Computed values

- 1T-NbTe2 (P-3m1): HSE06+D3(BJ) calculated band gap 0.0 eV [experimental value: NbTe2 (C2/m): band gap = 0 eV (a metal, no gap)]
- CdO (Fm-3m): sX-LDA calculated band gap 0.9 eV [experimental value: band gap = 0.8 eV (rock-salt, 298 K, indirect)]
- GaAlPt6 (Fm-3m), 1/1 SL: WC calculated band gap 0.0 eV
- Sc2C3N6 (C2/m): DFT (PBEsol) calculated band gap 1.7 eV
- Rh5Cr (P4/mmm): DFT (PBEsol) calculated band gap 0.0 eV
- CdPb2S3 (Immm): hybrid DFT (HSE06) calculated band gap 1.2 eV
- CuRuMg2 (P4/mmm): HSE12s calculated band gap 0.0 eV
- ramsdellite-type TiO2: DFT (r2SCAN) calculated band gap 2.9 eV [experimental value: TiO2 (phase not stated): band gap = 3.0 eV (298 K)]
- Sc2InS (P63/mmc): hybrid DFT (HSE06) calculated band gap 0.0 eV
- Ir2Ti2SiGe (P-6m2): DFT (r2SCAN) calculated band gap 0.0 eV
- SnCoCuAg (Pmmm): hybrid DFT (HSE06) calculated band gap 0.0 eV
- AuCuSc4Hf2 (Pmmm), 1/1 SL: hybrid DFT (HSE06) calculated band gap 0.0 eV
- HfTiPd6 (P4/mmm), 1 + 1 superlattice: HSEsol calculated band gap 0.0 eV
- TiCu4GeSe6 (Cm): hybrid DFT (HSE06) calculated band gap 0.7 eV
- AlCdZnRh4Ti (P4/mmm), 1/1 SL: DFT (PBEsol) calculated band gap 0.0 eV
- CdCu2GeSe2S2 (P-42m), 2/2 SL: PBE0 calculated band gap 1.9 eV